Calculated properties

Formula & Space group & Case & Functional & Remark & Result \\
\hline
cubic aluminum arsenide & - & indium-for-aluminum substitution, charge-neutral & PBEsol (partly with r²SCAN force constants) + T-matrix & not checked against measurements & f_res,min from the phonon scattering phase shifts, sharp or broad resonance 1.8 THz \\
wet-etch step in which aqueous HF2⁻ and NH4⁺ together break the Si-Ge bond of the SiGe model SiH(GeH3)2-GeH3 & - & 3 additional explicit water molecules, 1 M preassociated etchant, associative pathway & r²SCAN-D4/SMD//B3LYP-D4 & this method missed its lab check; no saddle was found, so a constrained structure stands in for it; in ωB97M-V/SMD it lies below a neighboring minimum, so is no barrier from that side & relative Gibbs energy of TS2 (Si-Ge cleavage and H transfer, 25 °C, separated reactants = 0) 93.0 kJ mol⁻¹ \\
baddeleyite-type hafnia & - & sulfur-for-oxygen substitution adjacent to a barium-for-hafnium substitution, C1-symmetric defect at the 3-fold O site, q = +2 & HSE06 at r²SCAN's lattice & - & average distance between the defect S atom and 2 neighboring O atoms 1.622 Å \\
polar orthorhombic (Pca21) HfO2 with S on 3.12% of the anion sites & - & unstressed, Hf32O62S2 simulation cell, uniform polarization switching through a tetragonal intermediate structure & DFT (LDA) & the same calculation in r2SCAN+rVV10 missed its lab check; the tetragonal structure is distorted; real films switch at far lower fields & intrinsic coercive field for forward switching, from the steepest slope of the energy path 21.2 MV/cm; E_c (intrinsic, max. path slope, backward) 22.4 MV/cm \\
amorphous In-Ga oxide (In:Ga = 3:1) & - & In atom (neighbours O at 2.08, 2.14, 2.19, 2.22, 2.22 and 2.23 Å; nearest metal In at 3.15 Å; 2.58 Å from the defect) at interstitial H (charge +1; as a hydroxyl; nearest metals In at 2.6 Å, In at 2.6 Å, In at 2.6 Å, In at 2.8 Å and In at 3.2 Å) & LAK ΔSCF on r²SCAN geometries & not checked against measurements; a learned potential made the glass; includes a lasting rearrangement of the glass; without the cell's charged background, about 0.2 eV higher per unit of positive charge & In 3d binding energy relative to the average for indium in the defect-free film -0.25 eV \\
amorphous In-Ga-Zn oxide (In:Ga:Zn = 4:2:3) & - & In atom (bonded to 5 O; 3.74 Å from the defect) at an O vacancy (charge 0; the missing O was bonded to 1 In, 1 Ga and 2 Zn; nearest metals Ga at 1.5 Å, Zn at 1.7 Å, Zn at 2.1 Å, In at 2.4 Å and Zn at 3.4 Å) & DFT (r2SCAN) & such values missed their lab check, which had only other elements; a learned potential made the glass & ¹¹⁵In quadrupolar coupling constant C_Q 168 MHz; EFG asymmetry parameter η 0.62 \\
neutral Sn–O bond hydrolysis in Sn(OH)3–OSn(OH)3 (SnO2 cluster model) in water & - & neat H₂O, hydrolytic route, 4 added explicit H₂O & ωB97M-V/SMD//B3LYP-D4 & this method missed its lab check; the metal has fewer neighbors than in many solids, so may react far more easily than its film; the metal may hold too few waters; ωB97M-V's barriers on metals are below measured ones; forms with a further bridge, which can be much lower, were left out & gas-phase electronic component of the free-energy barrier at 25 °C 52.5 kJ mol⁻¹; continuum solvation component of the Gibbs free energy barrier at 25 °C 4.0 kJ mol⁻¹; ZPE contribution to ΔG‡ at 25 °C -11.4 kJ mol⁻¹; thermal enthalpy term ΔH‡_therm of the Gibbs energy of activation at 25 °C -0.2 kJ mol⁻¹; entropic component of the activation free energy (−TΔS, 25 °C) -0.7 kJ mol⁻¹ \\
a-InGaZnO (In:Ga:Zn = 5:1:6) & - & O atom (bonded to 2 In and 2 Zn; 3.63 Å from the defect) at an O vacancy with one H 3.3 Å away (charge -1; as H on metal; the missing O was bonded to 2 In and 2 Zn; the metals nearest to the vacant site are In at 1.6 Å, Zn at 1.8 Å, Zn at 2.0 Å, Zn at 2.3 Å and Zn at 3.6 Å) & HSE06 on r²SCAN geometries & such values missed their lab check; a learned potential made the glass; it may ionize in a larger cell; metals trap two of the electrons, and in HSE06 such forms are almost never as stable as charge +1 & ¹⁷O QCC (C_Q) 2.20 MHz \\
clean Cu(111) & - & Si atom (in C3H9Si; bonded to 3 C, and to 3 Cu of the surface) of the adsorbed product of the step SiHMe3 → SiMe3* + H*, adsorbate coverage of 1.14 per nm² & PBEsol ΔSCF on r²SCAN+rVV10 geometries & its lab check passed, but had no case like this; the product may have lower forms & Si 2p3/2 core-level binding energy (CLBE, Fermi-level reference, aligned to one measured peak) 99.60 eV \\
a single Au adatom on Ti(0001) under 3% of biaxial compression & - & - & transition-state theory on PBEsol & not checked against measurements; the program warned about an electronic state; the clean slab's structure differs between functionals & Γ_hop per path in the easiest direction at 25 °C 4.2e+10 s⁻¹ \\
amorphous GaZnO_x (Ga/Zn = 2/1) & - & O atom (bonded to 2 Ga and 1 Zn; 2.66 Å from the defect) at an O vacancy (charge 0; the missing O was bonded to 2 Ga and 1 Zn; nearest metals Zn at 1.3 Å, Ga at 1.6 Å, Ga at 2.8 Å, Ga at 3.2 Å and Ga at 3.5 Å) & LAK on r²SCAN geometries & such values missed their lab check; a learned potential made the glass; includes a lasting rearrangement of the glass & ¹⁷O QCC (C_Q) 3.85 MHz \\
one Re atom on free-standing monolayer 1H-WSe2 with one Se vacancy in the upper face & - & - & r²SCAN+rVV10 & not checked against measurements; from below, a trap on the path costs more to leave; assumes that the spin changes freely; leaving the opening costs more & penetration barrier from above, relative to the landing site 2.50 eV; permeation barrier through the sheet from the lower side, relative to the adsorption site where the atom lands 0.67 eV \\
gaseous WCl5(OtBu) & - & name: (tert-butoxo)pentachlorotungsten & binary-encounter-Bethe (BEB) theory on Hartree-Fock orbitals with an ωB97M-V threshold & not checked against measurements & total cross section for ionization by electron impact at 12 eV 0.603 Å²; total cross section for ionization by electron impact at 15 eV 3.05 Å²; total cross section for ionization by electron impact at 20 eV 9.84 Å²; total cross section for ionization by electron impact at 30 eV 19.8 Å²; total cross section for ionization by electron impact at 50 eV 28.3 Å²; total cross section for ionization by electron impact at 70 eV 30.1 Å² \\
clean monoclinic ZrO2(001) surface & - & etch step *OH + *OH → *O + H2O(g) (H2O forming from OH and a neighbouring OH; once the site has reacted with 2 HF), supercell cross-section 1.07 nm² & rev-vdW-DF2//r²SCAN+rVV10 & not checked against measurements; a better way to the gas may need less; the surface is metastable, as it has a lower form & desorption energy of the gas-phase product 1.23 eV \\
amorphous In-Ga oxide (In:Ga = 1:1) & - & In atom (bonded to 4 O; 3.42 Å from the defect) at an O vacancy holding one H (charge +1; as H on metal; the missing O was bonded to 1 In and 2 Ga; nearest metals Ga at 1.9 Å, In at 2.3 Å, Ga at 2.8 Å, In at 3.5 Å and In at 3.6 Å) & DFT (r2SCAN) & not checked against measurements; a learned potential made the glass; without the cell's charged background, about 0.2 eV higher per unit of positive charge; with the core hole its sign may differ & In 1s binding energy shift without final-state effects, relative to the In average in the defect-free film 0.15 eV; initial-state In 1s core-level binding energy shift relative to the same atom in the defect-free structure 0.09 eV \\
one Ga atom on free-standing monolayer 1H-MoSe2 with O in place of one Se of the upper face & - & - & RPBE on r²SCAN+rVV10 geometries & not checked against measurements & penetration barrier from above, relative to the landing site 3.81 eV; permeation barrier through the sheet from the lower side, relative to the adsorption site where the atom lands 3.49 eV \\
rutile titania & #136 & platinum-for-titanium substitution, spin magnetic moments of 2 and 1 μB in charge states +2 and +1, respectively & HISS & the spin is unsure; depends on the cell's size; such values missed their lab check & vertical emission energy for radiative capture of an electron by the defect in charge state +2 2.07 eV \\
HfSiO4 & I41/amd & Ti on Hf's site next to interstitial H, in its lowest form at each charge & DFT (r2SCAN) & not checked against measurements & relaxation volume at charge +1, Fermi level at the top of the valence band -3.8 Å³; ΔV_rel (q = +1, E_F = E_C) 0.2 Å³; linear strain dependence of the formation energy under in-plane biaxial tension on (001), defect charge +1, Fermi level pinned at the valence band edge 81 meV/%; strain derivative of the defect formation energy for uniaxial stress along [100] (tensile strain positive), charge state +1, E_F at the VBM, minimum over defect orientations -3 meV/%; formation energy change per unit tensile strain under [100] uniaxial stress, highest value over orientations, q = +1, E_F at the valence band maximum 80 meV/% \\
α-cristobalite SiO2(101) slab with 4.9 single Si–OH groups per square nanometer of surface & - & reaction O-AlBr2* + NH3 → O-AlBr(NH2)* + HBr (co-reactant's ligand exchange; following O-H* + AlBr3 → O-AlBr2* + HBr; the grafted Al is bonded to one O and one OH of the surface), slab area 1.63 nm² per cell & r²SCAN+rVV10 & the saddle covers only part of the step; the saddle may be that of another motion; charges from the smooth valence density & q_Bader(reacting O) at the TS -1.45 e; q_Bader(reacting Al) at the TS 2.39 e; q_Bader(reacting Br) at the TS -0.69 e; q_Bader(reacting N) at the TS -1.65 e \\
NH2/H-terminated AlN(10-10) (one NH2 on each surface Al, one H on each surface N) & - & band of the Al-N stretch of NH2 bonded to Al (mixed with the motion of the slab's own bonds; 5 modes per cell) at the reacting site before the step N-H* + N-Hf(NH2)3* → (N)2Hf(NH2)2* + NH3 (earlier: HfCl4 binds at N-H and loses Cl as HCl, then NH3 replaces the grafted group's Cl with NH2, releasing HCl (three times)), supercell cross-section 0.9 nm² & DFT (PBEsol) & another conformer than in r2SCAN+rVV10 & mean bond length ⟨r⟩ of the stretching bonds 1.836 Å \\
gas-phase ligand exchange via proton transfer ReF6 + (CH3)3CNH2 → Re((CH3)3CNH)F5 + HF & - & - & ωB97M-V//ωB97X-D3(BJ) & this method missed its lab check on activation energies; strong spin-orbit coupling is left out & enthalpy of the doublet transition state relative to the separated reactants at 298 K 46.0 kJ mol⁻¹ \\
α-quartz germania & - & yttrium-for-germanium substitution, charge +1, spin 1, about C1 symmetry, nucleus: O with 2 Ge at 1.75 to 1.76 Å, 5.36 Å from the atom with the most spin & DD-PBE0 on HSE06 geometries & a lower, rearranged state exists; the ground state is unsure & isotropic part of the ¹⁷O hyperfine tensor -7.39 MHz; axial component of the ¹⁷O hyperfine tensor, (A∥ − A_iso)/2 -1.94 MHz; ¹⁷O quadrupole coupling constant -7.38 MHz; site spin magnetisation (Voronoi-cell integration) 0.020 electrons \\
*SiCl2I2 → *SiClI2 + *Cl on Mo5Si3(110) (Si-terminated) & - & - & optB88-vdW//rev-vdW-DF2 & not checked against measurements & ΔE_rxn (species adsorbed separately) -1.72 eV \\
indium(III) phosphide & #216 & undissociated screw dislocation with interstitial Li at its core,, Burgers vector 1/2⟨110⟩, line along ⟨110⟩, core structure: glide set, reconstructed with a double period, one defect per 16.7 Å of line & HSE06 on r²SCAN geometries & the same calculation in r2SCAN missed its lab check in Si & defect–dislocation interaction energy at defect charge q = +1, with attraction counted as positive 0.26 eV \\
amorphous InGaO_x (In/Ga = 1/2) & - & O atom (bonded to 1 In and 2 Ga; 3.17 Å from the defect) at interstitial H (charge -1; as a hydroxyl; nearest metals Ga at 2.5 Å, Ga at 2.6 Å, In at 2.9 Å, In at 3.1 Å and Ga at 3.3 Å) & DFT (r2SCAN) & such values missed their lab check; a learned potential made the glass; it may ionize in a larger cell; metals trap two of the electrons, and in HSE06 such forms are almost never as stable as charge +1 & ¹⁷O QCC (C_Q) 5.70 MHz; EFG asymmetry parameter η 0.30 \\
clean (110)-oriented InAs surface & - & Cl atom (in Cl3Ti; bonded to Ti; one of 3 alike) of the adsorbed product of the step TiCl4 → TiCl3* + Cl*, adsorbate coverage of 0.64 per nm² & r²SCAN ΔSCF on r²SCAN+rVV10 geometries & its lab check passed, but had no case like this; the product may have lower forms & Cl 2p3/2 BE (vs. E_vac of the adsorbate-free surface, one-point calibration to experiment) 204.22 eV \\
otherwise H-covered Si(001)-2×1 & - & band of the scissor of BH2 bonded to two Si (one mode per cell) at the reacting site after the step BH3(g) → BH2* + H* (at neighbouring atoms of two dimers in one row (bare Si and bare Si)), 2.4 nm² cell & r²SCAN+rVV10 & not checked against measurements; the product may have lower forms & IR intensity per cell from the dynamic dipole normal to the surface 7.0 km/mol \\
nickel monosilicide & #62 & W randomly substituted for Ni, 3.1 defects per 100 lattice sites, i.e. 6% of the Ni sublattice & DFT (PBEsol) & - & minimum W–W nearest-neighbor distance 2.60 Å; shortest W–Ni distance 2.62 Å; shortest W–Si distance 2.36 Å; minimum Ni–Ni nearest-neighbor distance 2.51 Å; shortest Ni–Si distance 2.20 Å; minimum Si–Si nearest-neighbor distance 2.42 Å \\
vacant O site near the boundary between non-crystalline La2O3 and non-crystalline SiO2 & - & layer: amorphous La2O3, distance from interface 2: 2.2 Å, bonded atoms: 4 La & TASK & one site in one model; a nearby site is lower; a lower state of another sort isn't counted; not converged with the cell's size; a lower structure may be missing; the same calculation in HSE06 missed its lab check & +2/+1 trap level above the valence band edge of amorphous La2O3 3.49 eV \\
a-InGaZnO (In:Ga:Zn = 1:4:1) & - & nearest metal to an H on metal at interstitial H (charge -1) & DFT (r2SCAN) & such values missed their lab check; a learned potential made the glass; some sites include a lasting rearrangement of the glass; most sites probably have a lower form & largest absolute ⁷¹Ga NQCC (C_Q) across 21 sites where that atom is Ga 31.6 MHz; SD (1σ) of absolute ⁷¹Ga C_Q values (21 Ga sites) 6.3 MHz; average magnitude of ⁷¹Ga C_Q in GaO_3H_1 environments (7 sites) 17.7 MHz; average magnitude of ⁷¹Ga C_Q in GaO_4H_1 environments (10 sites) 20.6 MHz; average magnitude of ⁷¹Ga C_Q in GaO_5H_1 environments (4 sites) 18.5 MHz \\
gaseous CuF(vtms) & - & name: fluoro(vinyltrimethylsilane)copper & binary-encounter-Bethe (BEB) theory on G0W0 levels//ωB97X-D3(BJ) & not checked against measurements & Maxwell-averaged electron ionisation rate coefficient ⟨σv⟩ at T_e = 2 eV 3.4e-16 m³/s; Maxwell-averaged electron ionisation rate coefficient ⟨σv⟩ at T_e = 3 eV 3.2e-15 m³/s; Maxwell-averaged electron ionisation rate coefficient ⟨σv⟩ at T_e = 5 eV 2.3e-14 m³/s; Maxwell-averaged electron ionisation rate coefficient ⟨σv⟩ at T_e = 10 eV 1.3e-13 m³/s \\
a-InGaZnO (In:Ga:Zn = 2:1:3) & - & Zn atom (neighbours O at 1.94, 1.95, 1.97 and 2.06 Å; nearest metal In at 3.06 Å; 2.56 Å from the defect) at an O vacancy with one H 2.1 Å away (charge 0; as H on metal; the missing O was bonded to 2 In, 1 Ga and 1 Zn; the metals nearest to the vacant site are In at 1.7 Å, In at 1.8 Å, Ga at 2.5 Å, Zn at 2.6 Å and Zn at 3.2 Å) & HSE06 on r²SCAN geometries & a learned potential made the glass; this form is never the stable one in HSE06 & s-orbital spin population in the atom's PAW sphere -0.002 electrons; p component of the local spin magnetization in the PAW sphere -0.002 electrons; l = 2 spin population in the atom's PAW augmentation sphere 0.003 electrons \\